free-standing Hf0.5Zr0.5O2 slab (parent phase: antipolar orthorhombic Pbca, orientation: (211), cation layers: 5), indices in the a, b, c = 10.0, 5.2, 5.1 Å setting, Hf/Zr alternating plane by plane, after adsorption of 4 H2O per side per 90 Å² cell | r²SCAN+rVV10 (remark: not checked against measurements; sensitive to the arrangement of H) | cation interlayer relaxation Δd_4,5 vs. bulk (counted from the higher-E_vac surface) 0.2 %